Calculated properties

Within optPBE-vdW, RbScHgBr6 (P312) (remark: doubtful) is found to have an orientationally averaged effective hole mass (harmonic average) of 3.290 m0.
C substituting for N (next to 3 Ta and 3 V) in Ta2NbVN4 (P-6m2) (1 in 16) was studied in DFT-HSE06 (remark: doubtful: it includes the strain energy of another functional's geometry), where its energy of substitution equals 1.63 eV.
A (10-10) slab of Ge1 Mn1 Ta1 (P-62m) (d_slab = 11.1 Å) was studied in DFT-r2SCAN, where its density of states N(E) averaged over approximately EF ± 0.2 eV equals 0.442 states/eV per atom, its spin polarization P close to the Fermi level equals -6.19 % and its highest spin moment of any atom equals 3.898 μ_B.
The (100) surface of KBa2BiO5 (Immm) (8.6 Å film) was studied in DFT-HSE06, where its surface energy σ equals 0.49 J m-2.
Pd3Te4 (I41/amd) was studied in TM, where its density of states N(E) averaged over approximately EF ± 0.4 eV equals 0.564 states/eV per atom.
Within DFT-PBEsol, Co4 Mo1 Nb2 Ta4 W1 (Amm2) is found to have a formation energy per atom of -0.19 eV atom⁻¹.
Within DFT-PBEsol, C substituting for Si in NiSi (Pmmn) (1 in 16) is found to have an energy of substitution of 3.71 eV.
As3 La1 P3 Y5 (Cm) was studied in BEEF-vdW (remark: doubtful: it includes the strain energy of another functional's geometry), where its formation energy referenced to the C2/m phases of LaY5As6 and LaY5P6 equals 5.850 meV atom⁻¹.
Within DFT-HSE06, Al1 Si1 Y1 (P31m) is found to have a density of states N(E) averaged over approximately EF ± 0.4 eV of 0.324 states/eV per atom.
A neutral Zr vacancy (next to 5 Ni, 7 V and 4 Zr) in ZrVNi (Amm2) (36-atom cell) was studied in DFT-r2SCAN, where its density of states N(E) averaged over approximately EF ± 0.4 eV equals 1.115 states/eV per atom.
Within DFT-r2SCAN, Al2 Fe1 Mn1 (I-4m2) is found to have a calculated electronic band gap of 0.00 eV.
Within SevenNet-l3i5 (machine-learned potential), O-site Si (Si_O) (next to 2 Sn) in lanthanum stannate pyrochlore (on 1 of 28 sublattice sites) is found to have an energy of substitution of 7.84 eV.